formula  space group  system  functional  remark  result
gaseous tetraethoxozirconium (Zr(OEt)4)  -  O atom (bonded to C and Zr; one of 4 alike), isolated molecule  r2SCAN ΔSCF on r2SCAN+rVV10 geometries  its lab check passed, but lacked some of these elements  O 1s core-electron binding energy (CEBE) relative to vacuum after calibration to a single measured line 536.50 eV; shift in O 1s core ionisation energy relative to oxygen attached to 2 H in H₂O gas -3.40 eV; initial-state term of ΔE_B(O 1s) relative to O attached to 2 H in H₂O gas -0.84 eV; electronic relaxation part of the oxygen 1s XPS shift, referenced to O attached to 2 H in H₂O vapour -2.56 eV
Si(100)-(2×1) surface with every surface dimer terminated by one Cl per atom  -  etch step (*Si)2(*SiCl)Si• + IF5(g) → (*Si)2(*SiCl)SiF + IF4(g) (the dangling bond taking F from IF5), periodic surface cell, 1.18 nm² in area  rev-vdW-DF2//r2SCAN+rVV10  r2SCAN+rVV10 missed its lab check on barriers; its electronic state is in doubt; semilocal DFT tends to lower or remove radicals' barriers  energy barrier of the back reaction from the adsorbed products 1.89 eV; overall barrier height with desorption, max(E_j − E_i) for state j after state i 0.32 eV
an adlayer of Me-amd on Al/Sc-terminated Al3Sc(111)  -  2.03 nm² cell, Me-amd: N,N'-dimethylacetamidinate  r2SCAN+rVV10//rev-vdW-DF2  not checked against measurements  E_f/adsorbate (mean) at 3.4 per nm², gas references CH₄, NH₃ and H₂ 3.72 eV; E_f/adsorbate (mean) at 3.9 per nm², gas references CH₄, NH₃ and H₂ 4.05 eV
non-crystalline SiO₂ with 4.1 surface OH groups per square nanometer  -  reaction O-H* + Mo(cht)(CO)3 → O-Mo(CO)3(cht·H)* (Mo(cht)(CO)3 = tricarbonyl(cycloheptatriene)molybdenum) at a full inhibitor layer of trimethoxy(propyl)silane (bound by Si(nPr)(OMe)3 + H* → SiC5H13O2* + CH4O; 2.8 per nm²), surface cell area 1.45 nm², p = 10 Pa  transition-state theory on optB88-vdW//r2SCAN+rVV10  not checked against measurements; from a constrained structure, not a true saddle; one patch of a glass that a learned potential made; the final products' energy is unknown; the slab has a lower form; with estimated vibrations  base-10 logarithm of the per-site net rate in s⁻¹ at 150 °C, assuming no competing reactions -25.6; base-10 logarithm of the per-site net rate in s⁻¹ at 250 °C, assuming no competing reactions -21.0; base-10 logarithm of the per-site net rate in s⁻¹ at 350 °C, assuming no competing reactions -17.8
second transition state in the aqueous cleavage of the Al-F bond of AlF2(H2O)3-F by F⁻  -  3 further explicit waters, etchant at 1 mol/L, a path on which the metal first binds the new group; at this point: Al-F breaks  B3LYP-D4/C-PCM  -  Al–F distance to the leaving group 2.756 angstrom; modulus of the imaginary frequency ω_i 104 cm^-1
TiC (titanium carbide)  #225  copper diffusing interstitially  DFT (r2SCAN)  -  QTAIM (Bader) net atomic charge of Cu at the saddle point 0.12 e; Cu magnetic moment at the saddle point 0.0 μ_B; V_rel (saddle point) 18.4 Å^3; nearest copper-carbon distance at the transition state 1.80 angstrom; nearest copper-titanium distance at the transition state 2.05 angstrom
hydrogen-covered silicon (001)-2×1 surface with a single subsurface phosphorus atom immediately under the reacting site  -  reaction Si3H8(g) + H* → SiH3* + Si2H6(g) (exchange with a surface group; the molecule's Si atom gives one of its own H atoms to the leaving group, and takes the surface's) at a surface Si atom, slab model with a 2.36 nm² lateral cell  r2SCAN+rVV10  its electronic state is in doubt; other bonds change too  ZPE contribution to the surface reaction barrier E_a, referenced to the adsorbed reactant -0.11 eV; zero-point vibrational contribution to the energy of the activated complex, relative to the separated reactants -0.07 eV
adsorbate-free m-ZrO₂(-111)  -  reaction Zr* + 4 Hacac(g) → Zr vacancy holding 4 H + Zr(acac)4(g) at a top Zr atom (originally bonded to 6 O), periodic surface cell, 1.33 nm² in area  ωB97M-V//r2SCAN+rVV10  r2SCAN+rVV10 missed its lab check on which materials etch  overall energy of reaction per atom etched -2.54 eV
organosilica glass (SiCOH) with Si:CH3 = 3:2 (model composition Si₂₇C₁₈O₄₅H₅₄)  -  one He atom, lowest-energy site in one cell, centered 2.83 Å from the nearest atom of the pristine glass, shortest contact He–H 2.83 Å  r2SCAN on r2SCAN+rVV10 geometries  not checked against measurements; the glass is a bond-switching model  E(host + dissolved gas) − E(host) − E(free gas) -0.01 eV
reaction ZrCpCl2* → ZrCl2* + (Cp)* on Si-terminated ZrSi2(021) (axes c < a < b)  -  -  optB88-vdW//rev-vdW-DF2  this method puts whole depositions too far uphill  reaction energy with each species adsorbed separately 1.12 eV
Rh  Fm-3m  interstitial P, most stable site, P next to 6 Rh  DFT (r2SCAN)  -  closest P-Rh contact 2.16 angstrom; distance from P to the nearest ideal Rh lattice site 1.90 angstrom
Au (gold)  #225  brittle cleavage parallel to the (111) crystallographic plane  DFT (r2SCAN)  this method missed its lab check; leaves out plastic flow and lattice trapping  ideally brittle (Griffith) mode I toughness, minimised over crack front orientation 0.328 MPa m^0.5; mode I critical stress intensity factor from the Griffith criterion, maximized over crack-front directions 0.337 MPa m^0.5
Me-amd adsorbed on Ru(0001) precovered with 9.8 O per nm²  -  1.02 nm² cell, Me-amd: N,N'-dimethylacetamidinate  r2SCAN+rVV10//rev-vdW-DF2  the same calculation in rev-vdW-DF2 missed its lab check on clean surfaces  formation energy E_f with respect to gaseous CH₄, NH₃ and H₂ 3.17 eV; ΔΔE_ads vs. clean surface (positive = weaker binding) 0.30 eV
the gas-phase reaction Al(iPr-amd)I2 → Al(CH3)I2 + CH3CH(CH3)NC(CH3)NCHCH3  -  iPr-amd: N,N'-diisopropylacetamidinate  r2SCAN-D4//PBE0-D3(BJ)  not checked against measurements  ΔH_r(T = 298 K) 286.7 kJ/mol
a single W adatom on monolayer MoS2  -  -  HSE06//r2SCAN+rVV10  the same calculation in r2SCAN+rVV10 missed its lab check on barriers; the adatom is metastable, as it's lower once it enters or rearranges the surface; it may sink or react before it hops; assumes that the spin changes freely along the path  adatom migration barrier for hopping in the most favorable direction 0.439 eV
one Pd atom on free-standing monolayer graphene with a V2 defect singly H-terminated at all 4 rim sites  -  -  HSE06+rVV10 on r2SCAN+rVV10 geometries  the same calculation in r2SCAN+rVV10 missed its lab check  depth of the deepest binding site below the free-atom energy (positive if bound) 1.46 eV; E_TS − E_free atom for penetration through the sheet 0.00 eV; energy of the most strongly bound site measured from the adatom state on the pristine sheet -0.27 eV; energy of the penetration transition state referenced to the adatom on the pristine sheet 1.19 eV